DFT results

Q: What does MACE-MPA-0 (machine-learned potential) give for K2AgAuSeS (space group Cm, No. 8)?
A: The bulk modulus is 31 GPa.

Q: What does PET-OMat-S (machine-learned potential) give for TaNb3Co2Si4 (space group C2)?
A: The bulk modulus is 205 GPa.

Task: estimate the PET-OMat-S (machine-learned potential) result for TaNb7Ru (space group Imm2, No. 44).
Answer: bulk modulus 189 GPa

Q: What does PET-OMat-S (machine-learned potential) give for Zn3Al2Te6 (space group R3, No. 146)?
A: The bulk modulus is 29 GPa.

Task: estimate the r²SCAN result for YScSi3Ge3 (space group C2/m, No. 12).
Answer: bulk modulus 88 GPa

Q: What does HSE06 give for Al2PAs (space group I-42d)?
A: The bulk modulus is 84 GPa.

Task: estimate the PBEsol result for HfNi4 (space group I4/m, No. 87).
Answer: bulk modulus 200 GPa

Task: estimate the HSE06 result for ZrRu2SiGe (space group I4mm, No. 107).
Answer: bulk modulus 199 GPa

Q: What does PBEsol give for CaZnGe (space group P-6m2)?
A: The bulk modulus is 56 GPa.

Q: What does PBEsol give for W6PdIr (space group Pm-3, No. 200)?
A: The bulk modulus is 317 GPa.

Q: What does PBEsol give for MgSiPAs (space group I212121, No. 24)?
A: The bulk modulus is 69 GPa.

Q: What does PET-MAD-S 1.6 (machine-learned potential) give for Zr4Ti4Zn4Ga3Si (space group I222, No. 23)?
A: The bulk modulus is 109 GPa.

Q: What does PET-MAD-S 1.6 (machine-learned potential) give for TlZnCl3 (space group C2/m, No. 12)?
A: The bulk modulus is 15 GPa.

Task: estimate the rVV10 result for Hf2TaSe4Te2 (space group C2/m).
Answer: bulk modulus 31 GPa

Task: estimate the r²SCAN result for Zr3AuN (space group Pm-3m, No. 221).
Answer: bulk modulus 170 GPa

Task: estimate the PBEsol result for Ba5Ga2Bi5 (space group C2/m, No. 12).
Answer: bulk modulus 31 GPa

Task: estimate the PBEsol result for TiV4Mo (space group Cmmm).
Answer: bulk modulus 190 GPa

Task: estimate the PET-OMat-S (machine-learned potential) result for La3NbBi5 (space group P63/mcm, No. 193).
Answer: bulk modulus 53 GPa

Task: estimate the PBEsol result for Pd2Au2Zn (space group Fmmm, No. 69).
Answer: bulk modulus 177 GPa

Q: What does PET-OMat-S+D3(BJ) (machine-learned potential) give for Cu4HfZrSe6 (space group Pm)?
A: The bulk modulus is 42 GPa.

Task: estimate the PBEsol result for Ca3RhIn3Ge2 (space group P-62m, No. 189).
Answer: bulk modulus 65 GPa

Task: estimate the r²SCAN result for Co3Ni5 (space group Cmmm, No. 65).
Answer: bulk modulus 219 GPa

Q: What does PET-OMAD-S (machine-learned potential) give for Pt3CuAl6 (space group P3m1, No. 156)?
A: The bulk modulus is 136 GPa.

Q: What does PET-MAD-S 1.6 (machine-learned potential) give for Al3GaAs4 (space group P-43m)?
A: The bulk modulus is 67 GPa.

Q: What does PBEsol give for Ga2Al3As3Sb2 (space group Imm2, No. 44)?
A: The bulk modulus is 62 GPa.

Q: What does r²SCAN give for Au5Ga2Pb2 (space group C2/m)?
A: The bulk modulus is 77 GPa.

Task: estimate the PBEsol result for Co8Li3ZnGe4 (space group I4/mmm, No. 139).
Answer: bulk modulus 139 GPa

Q: What does PBEsol give for Sc3ZnN (space group Cmcm, No. 63)?
A: The bulk modulus is 97 GPa.

Q: What does PET-OMat-S (machine-learned potential) give for NbRu2NiAl2 (space group Amm2, No. 38)?
A: The bulk modulus is 195 GPa.

Task: estimate the PBEsol result for CrPdAs (space group Pnma, No. 62).
Answer: bulk modulus 152 GPa

Task: estimate the SevenNet-0 (machine-learned potential) result for Hf3MnN (space group Cmcm, No. 63) (remark: doubtful: it relaxed to a cell whose proportions differ from the given one's by over 8%).
Answer: bulk modulus 124 GPa

Task: estimate the PET-OMat-S (machine-learned potential) result for Ta3Fe8Sn (space group R3m, No. 160).
Answer: bulk modulus 136 GPa